Crystal	Space group	System	Theory	Result
Ti3VSi2C2	P3m1	-	DFT (r2SCAN)	a-axis lattice constant 3.010 angstrom; c 12.64 angstrom
Pb2SSe	R-3m	-	DFT-PBE	a-axis lattice constant 4.316 angstrom; c 21.14 angstrom
SnPtSSe3	P3m1	As substituting for S, 1 in 4	PBE+D3(BJ)	a-axis lattice constant 3.798 angstrom; c 10.35 angstrom; average distance from the dopant site to its 3 nearest neighbors 2.697 angstrom; change in cell volume per atom -1.474 %
tr6-calcium disilicide	-	gallium substituting for silicon (GaSi) (site 1 of 2), 1 out of 16	DFT (r2SCAN)	a-axis lattice constant 3.885 angstrom; c 30.35 angstrom; average distance from the dopant site to its 3 nearest neighbors 2.412 angstrom; change in cell volume per atom 0.852 %
Hg2SeTe	R3m	-	DFT-PBEsol	a-axis lattice constant 4.480 angstrom; c 21.94 angstrom
FeGeSi	Ima2	-	DFT-PBEsol	a-axis lattice constant 4.809 angstrom; lattice constant b 5.692 angstrom; c 5.685 angstrom; density 6.682 g/cc; average distance from each atom to its closest neighbor 2.433 angstrom; closest atom–atom distance 2.405 angstrom
tin silicide (SnSi7)	Cm	gallium substituting for silicon (GaSi) (site 1 of 7), x_Ga = 14.3%	DFT-PBEsol	a-axis lattice constant 13.24 angstrom; lattice constant b 3.860 angstrom; c 6.989 angstrom
Ag2S	Cmcm	Cd substituting for Ag (3-fold site), 1 in 16	DFT-PBEsol	a-axis lattice constant 4.797 angstrom; lattice constant b 6.795 angstrom; c 6.983 angstrom; average distance from the dopant site to its 3 nearest neighbors 2.587 angstrom; change in cell volume per atom -2.140 %